[r2SCAN with HSE06 band edges] hexagonal sodium hydrogen phosphoramidate (P6_3), Va_O (remark: further charges may be stable): transition level ε(+1/+2) measured from the VBM = 2.20 eV, transition level ε(+1/+2) measured down from the CBM = 4.87 eV
[r2SCAN shifted to the HSE06 gap] monoclinic KNa(O2)2 (P2/c): computed onset energy in excess of the band gap Eg = 0.01 eV, direct-transition absorption onset at α = 10 × 10⁴ cm⁻¹ = 2.61 eV, absorption coefficient at 589 nm from direct transitions = 0.00 per μm, ideal solar cell efficiency for a 0.5 μm thick absorber with direct absorption only = 11.0 %
[r2SCAN + SOC] tetragonal MnCo2GaN (P4/mmm): orbital magnetic moment of gallium with spins along the a axis = -0.002 Bohr magnetons
[r2SCAN+rVV10] Ti(0001) on Al-ended Ti3AlC2(0001) (312 MAX structure) (remark: this method failed its lab check): Young–Dupré contact angle = 51 degrees
[r2SCAN + SOC] tetragonal MnPd12Ag3 (P4/mmm): MCA constant = -0.041 MJ/m³, magnetic anisotropy ΔE = -0.063 meV per magnetic atom
[DFT-r2SCAN] trigonal SrTaAsO6 (P312): Sr c-axis RMS displacement at 298 K = 0.075 Å, root mean square atomic displacement (Sr, ⊥ c, 298 K) = 0.098 Å, Ta c-axis RMS displacement at 298 K = 0.100 Å, root mean square atomic displacement (Ta, ⊥ c, 298 K) = 0.061 Å, As c-axis RMS displacement at 298 K = 0.080 Å, root mean square atomic displacement (As, ⊥ c, 298 K) = 0.062 Å
[DFT-r2SCAN] orthorhombic VCrCoIr (Pmmm), iridium-193 Mössbauer spectra: electric quadrupole splitting at the iridium nucleus = -1.44 mm/s, EFG Vzz (Ir) = -9.14 ×10²¹ V/m², Ir-site field-gradient asymmetry parameter = 0.38
[DFT-r2SCAN] orthorhombic SrIrAl3 (Imma), iridium-193 Mössbauer spectra: electric quadrupole splitting at the iridium nucleus = -1.58 mm/s, EFG Vzz (Ir) = -9.71 ×10²¹ V/m², Ir-site field-gradient asymmetry parameter = 0.58
[DFT-r2SCAN] tetragonal Sc2AuAlC (P4/mmm): magnitude of the Au quadrupole coupling constant = 124 MHz, highest Au NQR frequency = 61.9 MHz
[DFT-HSE06] melt-quenched amorphous Si3N4, C_i, average over sites (remark: this method failed its lab check in oxides; a learned potential made the glass; only 2 of 6 sites gave a value): effective correlation energy U for charge state 0 = 1.99 eV, effective correlation energy U for charge state -2 = 0.13 eV
[DFT-r2SCAN] monoclinic Ba2AuSn2 (C2/m): EFG Vzz (Au) = 39.6 ×10²¹ V/m², Au-site field-gradient asymmetry parameter = 0.21, magnitude of the Au quadrupole coupling constant = 524 MHz, highest Au NQR frequency = 264 MHz
[r2SCAN with HSE06 band edges] triclinic Ba3Al4O9 (P-1), Cr_Al, Wyckoff position 2i (0.26, 0.72, 0.43), at the chemical potential limit that most favours the defect: formation energy (EF = Eg/2) = 0.49 eV
[DFT-r2SCAN] tetragonal YbPdAuSi2 (I-4m2): EFG Vzz (Pd) = 0.30 ×10²¹ V/m², magnitude of the Pd quadrupole coupling constant = 4.79 MHz, highest Pd NQR frequency = 1.44 MHz, EFG Vzz (Au) = -0.74 ×10²¹ V/m², Au-site field-gradient asymmetry parameter = 0.00
[DFT-r2SCAN] monoclinic CuAu2Zn6 (C2/m): EFG Vzz (Au) = 3.31 ×10²¹ V/m², Au-site field-gradient asymmetry parameter = 0.28
[HSE06 + SOC] Cd3Zn2TeSe4 (Imm2): intrinsic Seebeck coefficient along the a axis at 600 K = -124 uV/K, intrinsic Seebeck coefficient along the b axis at 600 K = -1080 uV/K, Seebeck coefficient along c at zero doping and T = 600 K = -902 uV/K
[DFT-r2SCAN] orthorhombic ZrTiAl (Cmcm) (remark: The state that began with all its spins parallel has lost its moments, and lies 9.9 meV per spin above this order in r2SCAN, which is far less than parallel spins do in the model. So its spins don't follow the model, and none of these values can be relied on): Weiss constant θ = -81 K
[r2SCAN + SOC] monoclinic BaAgVS4 (P2_1/m) (remark: The undoped crystal's own electrons and holes change the coefficient by 10 μV/K or more up to 10¹⁸ per cm³ at 900 K, and the second set's often at heavier doping and lower temperature too. Those values hang on the gap, and on giving electrons and holes the same relaxation time. r2SCAN usually makes a gap too narrow. HSE06 gives these bands a gap of 1.83 eV): Seebeck coefficient S of the undoped material at 600 K along the axis of second-highest conductivity = 167 uV/K
[DFT-r2SCAN] orthorhombic SmFeC2 (Amm2): hull distance = 5 meV/atom
[r2SCAN+U] monoclinic Cu2CoF6 (Cc), at a temperature of 300 K: κ_lat = 1.4 W/(m·K), isotopically pure lattice thermal conductivity = 1.4 W/(m·K), lattice thermal conductivity of a polycrystal with 100 nm grains = 1.3 W/(m·K), thermal diffusivity of the lattice = 0.46 mm²/s, heat-capacity-weighted anharmonic linewidth (% of frequency) = 7.5, 100 × F_cubic/F_harmonic at classical thermal displacements = 22
[DFT-r2SCAN] NiIrPt2 (Cmmm): magnitude of the Ir quadrupole coupling constant = 51.4 MHz, highest Ir NQR frequency = 28.1 MHz, EFG Vzz (Pt) = -2.35 ×10²¹ V/m², Pt-site field-gradient asymmetry parameter = 0.31
[r2SCAN+rVV10] monoclinic KPuCl6 (C2/m): centroid of the occupied Cl 3p PDOS (E_VBM = 0) = -1.58 eV
[r2SCAN+rVV10] bilayer with PdSe2 on top of PtSe2: interface dipole Δ = -0.047 eV
[r2SCAN with HSE06 band edges] monoclinic gallium orthovanadate (C2/m), Mo_V (remark: further charges may be stable): transition level ε(0/+1) measured down from the CBM = 0.71 eV
[r2SCAN with HSE06 band edges] orthorhombic BaZn2O3 (Immm), Cl_O, Wyck. 2c, x/a = 0.5, y/b = 0.5, z/c = 0 (remark: further charges may be stable): transition level ε(0/+1) measured from the VBM = 3.14 eV
[r2SCAN with HSE06 band edges] trigonal potassium tellurate(IV) (P-3), vanadium on the Te site, at the defect's most favorable μ limit: defect formation energy of the +1 charge state for EF at the valence band edge = -1.47 eV, defect formation energy of the 0 charge state for EF at the valence band edge = 1.64 eV, defect formation energy of the -1 charge state for EF at the valence band edge = 4.33 eV
[DFT-r2SCAN] Ca4Al6O12Te (I-43m), at 300 K: percentage contribution of four-phonon processes to the scattering of heat-carrying phonons = 26
[r2SCAN+rVV10 with HSE06 band edges] hexagonal MoS2(0001) deposited on tetragonal BiOF(001) (remark: this method missed its lab check): conduction band lineup (MoS2 measured from BiOF) = -0.83 eV
[DFT-r2SCAN] rhombohedral CaLa2Ru (R3m): plasma energy = 2.21 eV, Fermi velocity vF (rms) = 3.39 ×10⁵ m/s, ρλ = 35.5 ×10⁻¹⁶ Ω m², minimum plasma energy ħω_p = 2.16 eV, ωp,max = 2.30 eV, resistivity × MFP along the best axis = 33.0 ×10⁻¹⁶ Ω m²
[DFT-r2SCAN] cubic Nb3AuGa (P2_13): EFG Vzz (Au) = -14.9 ×10²¹ V/m², Au-site field-gradient asymmetry parameter = 0.00
[DFT-r2SCAN] tetragonal HfPtAu (P4/mmm), gold-197 Mössbauer spectra: electric quadrupole splitting at the gold nucleus = -1.24 mm/s, EFG Vzz (Au) = -11.7 ×10²¹ V/m², Au-site field-gradient asymmetry parameter = 0.00
[r2SCAN+rVV10] rhombohedral HgCdTe2 (R3m): EFG Vzz (Hg) = -0.169 ×10²¹ V/m², Hg-site field-gradient asymmetry parameter = 0.00, magnitude of the Hg quadrupole coupling constant = 1.58 MHz, highest Hg NQR frequency = 0.789 MHz
[r2SCAN + SOC] orthorhombic YCo5P2 (Immm): MCA constant = 0.48 MJ/m³, magnetic anisotropy ΔE = 0.075 meV per magnetic atom